formula, symmetry, method, formation energy [eV atom⁻¹]
La6P2SeS3, "C2, #5", DFT (r2SCAN), -2.26
Ag2TlInI4, "P2/m, #10", r2SCAN+rVV10, -0.61